1. MgY₃Pd₄ (P4/mmm), neutral Bᵢ, periodic cell with 32 atoms: HSE density of states within about 0.4 eV of the Fermi energy 0.409 states/eV per atom
2. (112̄0) Rb₄BeP₂ surface (R3̄m), 14.4 Å thick: HSE surface energy σ 0.3 J m-2